Relaxed structures from a DFT study of Mg at the coincidence interface of Ru(0001) with Ta-terminated WC-type TaN(0001)

They can include metastable forms and reference structures, such as a clean host or a free molecule. Learned potentials proposed many of the starting structures, and made any amorphous part.

A slab (MgN39Ru96Ta52), relaxed in r2SCAN with the first 42 atoms held:
188
Lattice="10.8172 0 0 -5.4086 9.368 0 0 0 34.49" pbc="T T F"
N 2.883 0.714 13.628
N 8.751 2.142 13.628
N 0.848 2.871 13.631
N 4.58 6.51 13.628
N -3.352 7.194 13.631
N 2.492 8.67 13.631
N 5.404 9.367 13.605
N 5.805 1.44 13.663
N 3.747 3.616 13.663
N 6.661 4.31 13.663
N -1.231 5.018 13.668
N 1.672 5.795 13.668
N -0.453 7.921 13.668
Ta 4.495 0.215 15.116
Ta 7.492 1 15.118
Ta -0.374 1.65 15.082
Ta 2.523 2.375 15.118
Ta 5.404 3.122 15.115
Ta 8.376 3.787 15.116
Ta 0.52 4.523 15.118
Ta 3.342 5.363 15.116
Ta 6.198 5.991 15.118
Ta -1.757 6.651 15.118
Ta 1.225 7.56 15.118
Ta 4.16 8.221 15.082
Ta -3.798 8.863 15.082
Ru 4.09 2.314 17.349
Ru 6.762 2.387 17.349
Ru 5.362 4.665 17.349
Ru 2.726 0.024 17.378
Ru 1.235 2.34 17.374
Ru 9.427 2.351 17.378
Ru 2.607 4.584 17.386
Ru -2.748 4.813 17.386
Ru 4.06 6.991 17.378
Ru -4.005 7.124 17.374
Ru 0.128 9.337 17.386
Ru 2.757 9.27 17.374
Ru 5.404 9.367 17.368
Ru -0.106 4.707 17.526
Ru 1.378 6.925 17.526
Ru -1.285 7.102 17.526
Mg -0.003 6.246 4.244
Ta 4.571 0.247 6.493
Ta 7.481 0.963 6.501
Ta -0.417 1.685 6.497
Ta 2.496 2.404 6.502
Ta 5.404 3.122 6.502
Ta 8.311 3.838 6.493
Ta 0.423 4.53 6.521
Ta 3.331 5.282 6.493
Ta 6.236 6 6.502
Ta -1.703 6.733 6.521
Ta 1.268 7.472 6.521
Ta 4.152 8.167 6.497
Ta -3.746 8.882 6.497
N 10.813 0 7.96
N 2.908 0.725 7.962
N 5.818 1.443 7.966
N 8.729 2.159 7.962
N 0.831 2.87 7.971
N 3.744 3.603 7.966
N 6.651 4.32 7.966
N -1.259 5.036 7.963
N 1.67 5.763 7.963
N 4.577 6.483 7.962
N -3.344 7.208 7.971
N -0.424 7.936 7.964
N 2.501 8.656 7.971
Ta 4.571 0.24 9.363
Ta 7.483 0.961 9.364
Ta -0.42 1.681 9.357
Ta 2.494 2.403 9.364
Ta 5.405 3.122 9.367
Ta 8.318 3.842 9.363
Ta 0.413 4.567 9.368
Ta 3.325 5.285 9.363
Ta 6.237 6.002 9.364
Ta -1.665 6.723 9.368
Ta 1.241 7.445 9.368
Ta 4.156 8.167 9.357
Ta -3.748 8.887 9.357
N 10.813 -0.001 10.785
N 2.909 0.722 10.796
N 5.816 1.44 10.806
N 8.731 2.161 10.796
N 0.832 2.887 10.799
N 3.742 3.606 10.806
N 6.655 4.319 10.806
N -1.249 5.041 10.806
N 1.661 5.768 10.806
N 4.574 6.484 10.796
N -3.33 7.2 10.799
N -0.424 7.925 10.806
N 2.486 8.648 10.799
Ta 4.564 0.237 12.24
Ta 7.479 0.96 12.236
Ta -0.416 1.681 12.221
Ta 2.495 2.407 12.236
Ta 5.404 3.122 12.245
Ta 8.323 3.836 12.24
Ta 0.42 4.567 12.245
Ta 3.327 5.293 12.24
Ta 6.24 6 12.236
Ta -1.669 6.717 12.246
Ta 1.237 7.451 12.246
Ta 4.154 8.169 12.221
Ta -3.75 8.883 12.221
Ru 1.35 0.782 19.501
Ru 4.095 0.776 19.525
Ru 6.781 0.8 19.535
Ru 9.457 0.782 19.501
Ru -0.029 3.121 19.549
Ru 2.705 3.091 19.536
Ru 5.404 3.123 19.514
Ru 8.091 3.162 19.525
Ru 4.025 5.43 19.526
Ru 6.726 5.476 19.536
Ru -2.699 7.829 19.548
Ru 2.713 7.787 19.548
Ru 5.403 7.803 19.501
Ru 1.341 5.42 19.598
Ru -1.393 5.492 19.597
Ru 0.036 7.823 19.597
Ru 2.704 0.01 21.641
Ru 8.118 0 21.64
Ru 1.344 2.332 21.64
Ru 4.057 2.337 21.641
Ru 6.757 2.347 21.641
Ru 9.45 2.338 21.641
Ru 5.398 4.681 21.641
Ru 4.06 7.017 21.64
Ru 6.752 7.033 21.64
Ru 5.405 9.367 21.621
Ru 5.418 0.015 21.653
Ru -0.017 4.677 21.678
Ru 2.708 4.663 21.653
Ru 8.089 4.686 21.653
Ru -1.355 7.039 21.678
Ru 1.36 7.018 21.677
Ru 1.345 0.778 23.799
Ru 4.054 0.78 23.805
Ru 6.76 0.783 23.807
Ru 9.463 0.781 23.799
Ru -0.006 3.117 23.802
Ru 2.699 3.118 23.807
Ru 5.404 3.123 23.796
Ru 8.108 3.125 23.805
Ru -1.362 5.465 23.807
Ru 1.349 5.461 23.807
Ru 4.049 5.464 23.805
Ru 6.752 5.468 23.807
Ru -2.713 7.811 23.802
Ru -0.002 7.811 23.807
Ru 2.704 7.808 23.803
Ru 5.402 7.809 23.799
Ru 2.699 0.001 25.943
Ru 5.403 0.002 25.943
Ru 10.812 -0.001 25.943
Ru 1.345 2.34 25.941
Ru 4.053 2.343 25.942
Ru 6.754 2.342 25.942
Ru 9.459 2.34 25.942
Ru -0.006 4.682 25.946
Ru 2.701 4.683 25.943
Ru 5.404 4.682 25.942
Ru 8.106 4.683 25.943
Ru -1.359 7.027 25.946
Ru 1.349 7.026 25.946
Ru 4.053 7.026 25.943
Ru 6.755 7.028 25.941
Ru 2.701 9.367 25.941
Ru 1.349 0.782 27.987
Ru 4.055 0.784 27.989
Ru 6.756 0.78 27.989
Ru 9.46 0.78 27.987
Ru -0.006 3.123 27.986
Ru 2.7 3.124 27.989
Ru 5.404 3.123 27.99
Ru 8.105 3.122 27.988
Ru -1.358 5.466 27.986
Ru 1.348 5.462 27.986
Ru 4.055 5.462 27.988
Ru 6.758 5.464 27.99
Ru -2.708 7.808 27.986
Ru -0.002 7.808 27.986
Ru 2.701 7.805 27.986
Ru 5.406 7.805 27.988

A slab (MgN39Ru95Ta52), relaxed in r2SCAN with the first 42 atoms held:
187
Lattice="10.8172 0 0 -5.4086 9.368 0 0 0 34.49" pbc="T T F"
N 2.883 0.714 13.628
N 8.751 2.142 13.628
N 0.848 2.871 13.631
N 4.58 6.51 13.628
N -3.352 7.194 13.631
N 2.492 8.67 13.631
N 5.404 9.367 13.605
N 5.805 1.44 13.663
N 3.747 3.616 13.663
N 6.661 4.31 13.663
N -1.231 5.018 13.668
N 1.672 5.795 13.668
N -0.453 7.921 13.668
Ta 4.495 0.215 15.116
Ta 7.492 1 15.118
Ta -0.374 1.65 15.082
Ta 2.523 2.375 15.118
Ta 5.404 3.122 15.115
Ta 8.376 3.787 15.116
Ta 0.52 4.523 15.118
Ta 3.342 5.363 15.116
Ta 6.198 5.991 15.118
Ta -1.757 6.651 15.118
Ta 1.225 7.56 15.118
Ta 4.16 8.221 15.082
Ta -3.798 8.863 15.082
Ru 4.09 2.314 17.349
Ru 6.762 2.387 17.349
Ru 5.362 4.665 17.349
Ru 2.726 0.024 17.378
Ru 1.235 2.34 17.374
Ru 9.427 2.351 17.378
Ru 2.607 4.584 17.386
Ru -2.748 4.813 17.386
Ru 4.06 6.991 17.378
Ru -4.005 7.124 17.374
Ru 0.128 9.337 17.386
Ru 2.757 9.27 17.374
Ru 5.404 9.367 17.368
Ru -0.106 4.707 17.526
Ru 1.378 6.925 17.526
Ru -1.285 7.102 17.526
Ta 4.573 0.239 6.505
Ta 7.483 0.96 6.504
Ta -0.42 1.682 6.5
Ta 2.493 2.402 6.504
Ta 5.405 3.122 6.507
Ta 8.317 3.843 6.505
Ta 0.412 4.564 6.506
Ta 3.324 5.283 6.505
Ta 6.237 6.003 6.504
Ta -1.667 6.724 6.506
Ta 1.243 7.445 6.506
Ta 4.156 8.165 6.5
Ta -3.748 8.886 6.5
N 10.813 -0.001 7.963
N 2.909 0.721 7.968
N 5.819 1.441 7.972
N 8.732 2.161 7.968
N 0.829 2.884 7.968
N 3.741 3.603 7.972
N 6.653 4.321 7.972
N -1.252 5.043 7.972
N 1.66 5.765 7.972
N 4.573 6.484 7.968
N -3.332 7.203 7.968
N -0.421 7.926 7.972
N 2.49 8.647 7.968
Ta 4.571 0.239 9.365
Ta 7.483 0.96 9.362
Ta -0.419 1.681 9.356
Ta 2.493 2.403 9.362
Ta 5.404 3.122 9.367
Ta 8.318 3.841 9.365
Ta 0.413 4.564 9.366
Ta 3.325 5.285 9.365
Ta 6.238 6.003 9.362
Ta -1.668 6.723 9.366
Ta 1.242 7.446 9.366
Ta 4.155 8.167 9.356
Ta -3.748 8.886 9.356
N 10.813 -0.001 10.786
N 2.908 0.721 10.797
N 5.817 1.44 10.806
N 8.732 2.16 10.797
N 0.832 2.886 10.798
N 3.742 3.606 10.806
N 6.655 4.32 10.806
N -1.249 5.042 10.807
N 1.66 5.768 10.807
N 4.574 6.484 10.797
N -3.33 7.2 10.798
N -0.423 7.924 10.807
N 2.486 8.648 10.798
Ta 4.564 0.237 12.241
Ta 7.479 0.96 12.236
Ta -0.416 1.681 12.221
Ta 2.495 2.406 12.236
Ta 5.404 3.122 12.245
Ta 8.323 3.837 12.241
Ta 0.42 4.567 12.245
Ta 3.326 5.293 12.241
Ta 6.24 6 12.236
Ta -1.669 6.717 12.245
Ta 1.237 7.451 12.246
Ta 4.154 8.169 12.221
Ta -3.75 8.883 12.221
Ru 1.349 0.78 19.509
Ru 4.096 0.778 19.53
Ru 6.779 0.799 19.544
Ru 9.457 0.781 19.503
Ru -0.031 3.122 19.546
Ru 2.71 3.091 19.54
Ru 5.4 3.122 19.517
Ru 8.091 3.162 19.523
Ru 4.028 5.433 19.536
Ru 6.728 5.477 19.534
Ru -2.699 7.827 19.546
Ru 5.402 7.804 19.503
Ru 1.34 5.421 19.595
Ru -1.392 5.492 19.599
Ru 0.037 7.822 19.595
Ru 2.714 7.788 19.551
Ru 2.699 0.007 21.634
Ru 5.422 0.011 21.648
Ru 8.118 0.001 21.647
Ru 10.814 -0.001 21.627
Ru 1.337 2.332 21.632
Ru 6.762 2.346 21.635
Ru 9.451 2.339 21.64
Ru 2.705 4.67 21.645
Ru 5.4 4.688 21.634
Ru 4.061 7.018 21.647
Ru 6.752 7.035 21.64
Ru 4.058 2.337 21.671
Ru -0.018 4.678 21.677
Ru 8.091 4.688 21.652
Ru -1.355 7.038 21.678
Ru 1.362 7.018 21.678
Ru 5.422 3.133 23.748
Ru 1.355 0.783 23.802
Ru 4.057 0.762 23.759
Ru 6.751 0.789 23.812
Ru 9.465 0.783 23.801
Ru -0.006 3.119 23.803
Ru 2.683 3.131 23.757
Ru 8.109 3.125 23.805
Ru -1.36 5.465 23.819
Ru 1.35 5.462 23.808
Ru 4.05 5.454 23.809
Ru 6.753 5.468 23.807
Ru -2.713 7.811 23.803
Ru -0.001 7.811 23.808
Ru 2.704 7.808 23.806
Ru 5.404 7.809 23.801
Ru 0.001 0.003 25.943
Ru 8.108 0.002 25.943
Ru 4.056 7.021 25.944
Ru 1.319 2.34 25.953
Mg 4.054 2.344 25.95
Ru 6.785 2.34 25.957
Ru 9.46 2.346 25.955
Ru 0.002 4.68 25.959
Ru 2.691 4.709 25.956
Ru 5.419 4.71 25.956
Ru 8.102 4.68 25.957
Ru -4.054 7.025 25.955
Ru -1.356 7.034 25.96
Ru 1.346 7.023 25.96
Ru -2.724 9.347 25.954
Ru 0.013 9.346 25.958
Ru 4.057 0.726 28.049
Ru 1.342 0.777 27.976
Ru 6.766 0.777 27.979
Ru 9.464 0.758 27.997
Ru 0.014 3.127 28.003
Ru 8.094 3.125 28.006
Ru 2.654 3.152 28.048
Ru 5.456 3.151 28.048
Ru 1.356 5.447 28.003
Ru 6.757 5.449 28.007
Ru -1.356 5.466 27.994
Ru 4.055 5.472 27.979
Ru -2.692 7.822 28.003
Ru -0.01 7.819 28.004
Ru 2.724 7.818 27.995
Ru 5.388 7.817 27.997

A slab (MgN39Ru95Ta52), relaxed in r2SCAN with the first 42 atoms held:
187
Lattice="10.8172 0 0 -5.4086 9.368 0 0 0 34.49" pbc="T T F"
N 2.883 0.714 13.628
N 8.751 2.142 13.628
N 0.848 2.871 13.631
N 4.58 6.51 13.628
N -3.352 7.194 13.631
N 2.492 8.67 13.631
N 5.404 9.367 13.605
N 5.805 1.44 13.663
N 3.747 3.616 13.663
N 6.661 4.31 13.663
N -1.231 5.018 13.668
N 1.672 5.795 13.668
N -0.453 7.921 13.668
Ta 4.495 0.215 15.116
Ta 7.492 1 15.118
Ta -0.374 1.65 15.082
Ta 2.523 2.375 15.118
Ta 5.404 3.122 15.115
Ta 8.376 3.787 15.116
Ta 0.52 4.523 15.118
Ta 3.342 5.363 15.116
Ta 6.198 5.991 15.118
Ta -1.757 6.651 15.118
Ta 1.225 7.56 15.118
Ta 4.16 8.221 15.082
Ta -3.798 8.863 15.082
Ru 4.09 2.314 17.349
Ru 6.762 2.387 17.349
Ru 5.362 4.665 17.349
Ru 2.726 0.024 17.378
Ru 1.235 2.34 17.374
Ru 9.427 2.351 17.378
Ru 2.607 4.584 17.386
Ru -2.748 4.813 17.386
Ru 4.06 6.991 17.378
Ru -4.005 7.124 17.374
Ru 0.128 9.337 17.386
Ru 2.757 9.27 17.374
Ru 5.404 9.367 17.368
Ru -0.106 4.707 17.526
Ru 1.378 6.925 17.526
Ru -1.285 7.102 17.526
Ta 4.573 0.239 6.505
Ta 7.483 0.96 6.504
Ta -0.42 1.682 6.5
Ta 2.493 2.402 6.504
Ta 5.404 3.122 6.507
Ta 8.317 3.843 6.505
Ta 0.412 4.564 6.506
Ta 3.324 5.283 6.505
Ta 6.237 6.003 6.504
Ta -1.667 6.724 6.506
Ta 1.243 7.445 6.506
Ta 4.156 8.165 6.5
Ta -3.748 8.886 6.5
N 10.813 -0.001 7.963
N 2.909 0.721 7.968
N 5.819 1.441 7.972
N 8.732 2.162 7.968
N 0.829 2.884 7.968
N 3.741 3.603 7.972
N 6.653 4.322 7.972
N -1.252 5.043 7.972
N 1.66 5.765 7.972
N 4.573 6.484 7.968
N -3.332 7.204 7.968
N -0.421 7.926 7.972
N 2.49 8.647 7.968
Ta 4.571 0.24 9.365
Ta 7.483 0.96 9.362
Ta -0.419 1.681 9.356
Ta 2.493 2.403 9.362
Ta 5.404 3.122 9.367
Ta 8.318 3.841 9.365
Ta 0.413 4.564 9.366
Ta 3.325 5.285 9.365
Ta 6.237 6.003 9.362
Ta -1.668 6.723 9.366
Ta 1.242 7.446 9.366
Ta 4.155 8.167 9.356
Ta -3.748 8.886 9.356
N 10.813 -0.001 10.786
N 2.908 0.721 10.797
N 5.816 1.44 10.806
N 8.732 2.16 10.797
N 0.831 2.886 10.798
N 3.742 3.606 10.806
N 6.655 4.32 10.806
N -1.249 5.042 10.807
N 1.66 5.768 10.807
N 4.574 6.484 10.797
N -3.33 7.2 10.798
N -0.424 7.924 10.807
N 2.486 8.648 10.798
Ta 4.564 0.237 12.241
Ta 7.479 0.96 12.236
Ta -0.416 1.681 12.221
Ta 2.495 2.406 12.236
Ta 5.404 3.122 12.245
Ta 8.323 3.837 12.241
Ta 0.419 4.567 12.245
Ta 3.326 5.293 12.241
Ta 6.24 6 12.236
Ta -1.669 6.717 12.245
Ta 1.237 7.451 12.246
Ta 4.154 8.169 12.221
Ta -3.75 8.883 12.221
Ru 1.353 0.784 19.499
Ru 4.094 0.776 19.524
Ru 6.781 0.802 19.533
Ru 9.458 0.783 19.499
Ru -0.028 3.122 19.546
Ru 5.403 3.124 19.511
Ru 8.091 3.162 19.526
Ru 4.027 5.429 19.525
Ru 6.725 5.474 19.537
Ru -2.699 7.831 19.549
Ru 2.713 7.787 19.547
Ru 5.403 7.803 19.501
Ru 2.705 3.093 19.552
Ru 1.341 5.42 19.596
Ru -1.391 5.492 19.599
Ru 0.035 7.823 19.596
Ru 5.416 0.015 21.65
Ru 8.12 0.001 21.638
Ru 1.344 2.333 21.64
Ru 4.058 2.338 21.641
Ru 6.758 2.35 21.637
Ru 9.451 2.341 21.637
Ru 4.061 7.017 21.637
Ru 6.751 7.034 21.64
Ru 5.406 9.367 21.617
Ru 2.703 0.011 21.654
Ru -0.016 4.677 21.691
Ru 2.707 4.664 21.654
Ru 5.398 4.681 21.654
Ru 8.089 4.687 21.654
Ru -1.357 7.04 21.679
Ru 1.357 7.018 21.674
Ru 1.346 0.784 23.798
Ru 4.052 0.785 23.803
Ru 6.76 0.784 23.803
Ru 9.464 0.782 23.794
Ru -0.002 3.115 23.801
Ru 2.699 3.119 23.82
Ru 5.4 3.122 23.794
Ru 8.108 3.128 23.799
Ru -1.359 5.464 23.812
Ru 1.353 5.459 23.806
Ru 4.047 5.462 23.804
Ru 6.749 5.467 23.811
Ru -2.714 7.815 23.807
Ru -0.005 7.811 23.8
Ru 2.703 7.808 23.798
Ru 5.404 7.809 23.792
Ru 8.109 0 25.929
Ru 6.761 2.34 25.93
Ru 9.452 2.338 25.93
Ru 1.365 2.354 25.935
Ru 4.034 2.356 25.934
Ru 2.702 4.659 25.935
Ru 8.106 4.687 25.94
Ru -1.361 7.027 25.943
Ru 1.347 7.034 25.933
Ru 4.055 7.034 25.93
Ru 6.759 7.026 25.938
Ru 0.001 9.365 25.93
Ru 5.397 9.363 25.93
Ru 2.698 0.009 25.954
Ru 0.001 4.679 25.958
Ru 5.399 4.68 25.953
Ru 1.304 0.717 27.986
Ru 4.095 0.719 27.987
Ru 6.742 0.79 27.977
Ru 9.474 0.789 27.976
Ru -0.086 3.12 27.986
Ru 5.483 3.117 27.988
Ru 8.106 3.128 27.978
Ru -1.337 5.453 27.992
Ru 1.314 5.534 27.986
Ru 4.088 5.534 27.986
Ru 6.735 5.452 27.998
Ru -2.709 7.836 27.994
Ru -0.005 7.806 27.976
Ru 2.701 7.791 27.974
Ru 5.41 7.804 27.976
Mg 2.699 3.123 28.483
